DFT results

Zn2Ru5Se10S2 (Pca21) was studied in r2SCAN, where its compression modulus equals 128 GPa.
Mo$_{8}$O$_{23}$ (#13) (no spin) was studied in r2SCAN+rVV10, where its compression modulus equals 108 GPa.
NbPtSi (#62) was studied in r2SCAN, where its compression modulus equals 231 GPa.
Within PBE, cryolite-type Na$_{3}$YCl$_{6}$ (#14) is found to have a compression modulus of 17 GPa.
Within r2SCAN, W$_{3}$B (#62) (no spin) is found to have a compression modulus of 327 GPa.
Within r2SCAN, LiNbO3-type PbNiO$_{3}$ is found to have a compression modulus of 149 GPa.
Within r2SCAN, Cs$_{3}$CoF$_{6}$ (#225) is found to have a compression modulus of 38 GPa.
CaNpAl4 (F-43m) was studied in r2SCAN, where its compression modulus equals 68 GPa.
Within r2SCAN+rVV10, Cs$_{2}$IrO$_{3}$ (#71) is found to have a compression modulus of 53 GPa.
Ba$_{2}$CoNbO$_{6}$ (#225) (no spin) was studied in r2SCAN+U, where its compression modulus equals 175 GPa.
Within r2SCAN, CoNi4Ga6 (P4/mmm) is found to have a compression modulus of 159 GPa.
Ti$_{5}$Se$_{4}$ (#87) was studied in PBE, where its compression modulus equals 84 GPa.
Within r2SCAN, MgNi$_{3}$Be$_{2}$ (#191) is found to have a compression modulus of 141 GPa.
KBaAu$_{2}$Sb$_{2}$ (#164) was studied in r2SCAN+rVV10, where its compression modulus equals 40 GPa.
LaIrPbH$_{2}$ (#194) was studied in r2SCAN, where its compression modulus equals 95 GPa.
half-Heusler LaPtBi was studied in r2SCAN+rVV10, where its compression modulus equals 89 GPa.
Within r2SCAN+U, Mn$_{2}$O$_{3}$(OH) (#46) is found to have a compression modulus of 88 GPa.
CaCo$_{2}$O$_{4}$ (#11) was studied in r2SCAN+rVV10, where its compression modulus equals 168 GPa.
Within r2SCAN, U2ReOs2 (Cmcm) is found to have a compression modulus of 205 GPa.
MgIr (#221) was studied in PBE, where its compression modulus equals 144 GPa.
MgOsSi (#62) was studied in r2SCAN, where its compression modulus equals 164 GPa.
Within r2SCAN+rVV10, Rb$_{2}$MgTi$_{5}$O$_{12}$ (#44) is found to have a compression modulus of 77 GPa.
Within r2SCAN, LiNbO2 (P63/mmc) is found to have a compression modulus of 167 GPa.
Within r2SCAN, YCu2C2 (I4/mmm) is found to have a compression modulus of 98 GPa.
Mg$_{2}$NbN$_{3}$ (#36) was studied in r2SCAN, where its compression modulus equals 125 GPa.
HfAuGa (#187) was studied in r2SCAN, where its compression modulus equals 145 GPa.
CsCl-type NdMg was studied in PBE, where its compression modulus equals 38 GPa.
Within r2SCAN+rVV10, Rb$_{4}$Cu$_{4}$Br$_{11}$ (#123) is found to have a compression modulus of 32 GPa.
Within r2SCAN+rVV10, Tm$_{2}$Te$_{4}$O$_{11}$ (#15) is found to have a compression modulus of 76 GPa.
Within r2SCAN, TaNiP (#62) is found to have a compression modulus of 248 GPa.
Within r2SCAN+rVV10, Hg$_{3}$CrO$_{6}$ (#2) (no spin) is found to have a compression modulus of 54 GPa.
SrMgPd (#62) was studied in PBE, where its compression modulus equals 42 GPa.